Calculated properties

With r²SCAN+U, we obtain for monoclinic PuAgSr2O6 (C2/m) an E above hull of 59 meV atom⁻¹ and a density ρ of 6.88 g/cc. With r²SCAN+rVV10, we obtain for BaAuAs2 (Cmcm) an intraband plasma frequency of 4.71 eV, an RMS Fermi velocity of 7.46 ×10⁵ m/s, an electrical resistivity times electron MFP of 17.8 ×10⁻¹⁶ Ω m², a smallest principal plasma frequency of 1.72 eV, an ω_p,max of 6.34 eV and an electrical resistivity times electron mean free path (ρ·λ) for transport along the best axis of 10.4 ×10⁻¹⁶ Ω m². With r²SCAN+rVV10, we obtain for tetragonal Sr5Te4Se (I4/mmm) an average net Bader charge per Sr atom of 1.49 e, an average net Bader charge per Te atom of -1.48 e and an average net Bader charge per Se atom of -1.53 e. With r²SCAN, we obtain for LiZrIrGe (F-43m) an average volume per atom of 15.3 Å3/atom.